Simulation summary

Compound  System  Theory  Remark  Result
cleavage of Ge–O in Ge(GeH<sub>3</sub>)<sub>3</sub>–OGeH<sub>3</sub> by HCl (aq.), native Ge oxide cluster model  1 M pre-complexed etchant, +3 explicit H2O, associative route  LC-ωPBE-D3(BJ)/SMD//B3LYP-D4  this method missed its lab check; no saddle was found, so a constrained structure stands in for it  Gibbs free energy of the first transition state (Ge-Cl bond formation) relative to the separated reactants at 25 °C 26.2 kJ/mol; free energy of the second transition state (Ge–O bond breaking) relative to the isolated reactants at 25 °C -7.7 kJ/mol
aqueous reaction in which F⁻ breaks the Ge-Ge bond of the Ge model cluster GeH<sub>2</sub>(GeH<sub>3</sub>)-GeH<sub>3</sub>  6 additional explicit water molecules, 1 M etchant, direct pathway without adduct formation  PBE0-D3(BJ)/SMD//B3LYP-D4  this method missed its lab check; no saddle was found, so a constrained structure stands in for it; in ωB97M-V/SMD it lies below a neighboring minimum, so is no barrier from that side  free energy ΔG at 25 °C of the first activated complex, in which Ge-F forms as Ge-Ge breaks, taking the separated reactants as zero 135.1 kJ/mol
Ge–Si bond cleavage in GeH<sub>2</sub>F-SiH<sub>3</sub> (a cluster model of SiGe) by HF<sub>2</sub>⁻ in aqueous solution  3 extra explicit H2O, [etchant] = 1 M, associative pathway  r2SCAN-D4/SMD//B3LYP-D4  this method missed its lab check; no saddle was found, so a constrained structure stands in for it  ΔG<sub>TS1</sub> referenced to the separate reactants (Ge–F bond making and H transfer, T = 25 °C) 29.2 kJ/mol; free energy of the second transition state (Ge–Si bond breaking) relative to the isolated reactants at 25 °C 146.5 kJ/mol
aqueous cleavage of the Si-O bond of Si(SiH3)3-OH (a cluster model of silicon) by acid hydrolysis with H3O⁺  3 extra explicit H2O, [etchant] = 1 M, associative pathway  DLPNO-CCSD(T)/CBS//B3LYP-D4 plus ωB97M-V/SMD solvation  this method missed its lab check; no saddle was found, so a constrained structure stands in for it; in ωB97M-V/SMD it lies below a neighboring minimum, so is no barrier from that side; probably too high, as the hydronium must stay beside the bond  Gibbs free energy of the first transition state (Si-O bond formation) relative to the separated reactants at 25 °C 79.9 kJ/mol
Si–N scission of a water-solvated silicon nitride cluster (SiF<sub>3</sub>-NHSiF<sub>3</sub>) by HF in combination with the H<sub>3</sub>O⁺ cation  1 M pre-complexed etchant, +3 explicit H2O, associative route  r2SCAN-D4/SMD//B3LYP-D4  this method missed its lab check; in ωB97M-V/SMD it lies below a neighboring minimum, so is no barrier from that side  ΔG<sub>TS1</sub> referenced to the separate reactants (Si–F bond making and H transfer, T = 25 °C) 22.7 kJ/mol
HF<sub>2</sub>⁻ attack on the Si–N bond of Si(SiH<sub>3</sub>)<sub>2</sub>(NH<sub>2</sub>)–NHSiH<sub>3</sub> (SiRN cluster model) in water  3 extra explicit H2O, [etchant] = 1 M, associative pathway  r2SCAN-D4/SMD//B3LYP-D4  this method missed its lab check; in ωB97M-V/SMD it lies below a neighboring minimum, so is no barrier from that side  Gibbs free energy of the first transition state (Si-F bond formation) relative to the separated reactants at 25 °C 24.6 kJ/mol; ΔG(TS3, H transfer) vs. separated reactants at 25 °C -3.2 kJ/mol
AcOOH-mediated oxidation of the silicon model compound Si(OH)<sub>3</sub>–SiH<sub>2</sub>F at its Si–Si bond in water  reactants plus 3 explicit H2O, etchant conc. 1 M, multistep oxidative route  PBE0-D3(BJ)/SMD//B3LYP-D4  this method missed its lab check; in ωB97M-V/SMD it lies below a neighboring minimum, so is no barrier from that side  ΔG<sub>TS1</sub> referenced to the separate reactants (Si–O bond making and H transfer, T = 25 °C) 21.8 kJ/mol
reaction of H<sub>3</sub>PO<sub>4</sub> with TaO(OH)<sub>2</sub>–OTaO(OH)<sub>2</sub> (model compound for Ta<sub>2</sub>O<sub>5</sub>) that cleaves the Ta–O linkage in aqueous solution  3 extra explicit H2O, [etchant] = 1 M, incoming ligand coordinates to the metal first  ωB97M-V/C-PCM//B3LYP-D4  this method missed its lab check; includes the metal's uptake of water; the metal may hold too few waters; forms with a further bridge, which can be much lower, were left out  Gibbs free energy of the first transition state (Ta-O bond formation) relative to the separated reactants at 25 °C -108.5 kJ/mol; relative Gibbs energy of intermediate 1 (bond intact, new group other than H2O on the metal center, 25 °C, separated reactants = 0) -174.8 kJ/mol; free energy of the hydrogen-transfer transition state TS2 with respect to the isolated reactants at 25 °C -133.7 kJ/mol; free energy at 25 °C of the third activated complex (cleavage of the Ta-O bond) with the separated reactants taken as zero -96.1 kJ/mol
the aqueous cleavage of the Al-O bond of [Al(OH)3-OSi(OH)3]⁻ (a cluster model of a silicate of Al) by H2O2 (keeping its O-O bond)  3 further explicit waters, etchant at 1 mol/L, a path on which the metal first binds the new group  r2SCAN-D4/SMD//B3LYP-D4  this method missed its lab check; includes the metal's uptake of water; the metal may hold too few waters; forms with a further bridge, which can be much lower, were left out  ΔG<sub>TS1</sub> referenced to the separate reactants (Al–O bond making and H transfer, T = 25 °C) 36.4 kJ/mol
aqueous Si-O bond cleavage by HF in the silylated oxide or low-k film cluster model Si(CH<sub>2</sub>Cl)(CH<sub>3</sub>)<sub>2</sub>-OSiH<sub>3</sub>  3 extra explicit H2O, [etchant] = 1 M, associative pathway  PBE0-D3(BJ)/SMD//B3LYP-D4  this method missed its lab check; in ωB97M-V/SMD it lies below a neighboring minimum, so is no barrier from that side  ΔG(separated reactants → TS1) for Si-F formation with 2 H transfers at 25 °C 103.4 kJ/mol; Gibbs free energy of TS2 (Si–O bond cleavage with 2 H transfers) relative to the separated reactants at 25 °C 99.2 kJ/mol
the aqueous cleavage of the Si-C bond of Si(OH)3-CH2SiH3 (a cluster model of SiC or SiCO) by water  6 further explicit waters, in pure water, associative path  ωB97M-V/SMD//B3LYP-D4  this method missed its lab check; in ωB97M-V/SMD it lies below a neighboring minimum, so is no barrier from that side  Gibbs free energy of the first transition state (Si-O bond formation) relative to the separated reactants at 25 °C 60.9 kJ/mol
the aqueous cleavage of the Ge-N bond of GeF3-NH2 (a cluster model of the oxidised surface of a nitride of Ge) by H3PO4  3 further explicit waters, etchant at 1 mol/L, associative path  ωB97M-V/C-PCM//B3LYP-D4  this method missed its lab check; in ωB97M-V/SMD it lies below a neighboring minimum, so is no barrier from that side  ΔG<sub>TS1</sub> referenced to the separate reactants (Ge–O bond making and H transfer, T = 25 °C) 28.2 kJ/mol